DFT results

When BeCd2O3 (Cmc21) is calculated with GGA-PBEsol, the lowest optical phonon at the zone centre (negative if imaginary) is 73.52 cm⁻¹. When K2NaBi (P6_3/mmc, No. 194) is calculated with GGA-PBEsol, the lowest optical phonon at the zone centre (negative if imaginary) is 31.78 cm⁻¹. When Pt3Pd2 (I4/mmm, No. 139) is calculated with PET-OMat-S (machine-learned potential), the lowest optical phonon at the zone centre (negative if imaginary) is 57.56 cm⁻¹. When InAl5As6 (C2) is calculated with GGA-PBEsol, the lowest optical phonon at the zone centre (negative if imaginary) is 67.92 cm⁻¹. When Pd2GeSi (P4mm) is calculated with GGA-PBEsol, the lowest optical phonon at the zone centre (negative if imaginary) is 111.1 cm⁻¹. When SrCuInSe3 (P2_1/m, No. 11) is calculated with PET-MAD-S 1.6+D3(BJ) (machine-learned potential), the lowest optical phonon at the zone centre (negative if imaginary) is 44.56 cm⁻¹. When Zn6S5Te (C2, No. 5) is calculated with GGA-PBEsol, the lowest optical phonon at the zone centre (negative if imaginary) is 71.19 cm⁻¹. When CoPS (Pca2_1, No. 29) is calculated with SevenNet-0 (machine-learned potential), the lowest optical phonon at the zone centre (negative if imaginary) is 133.1 cm⁻¹.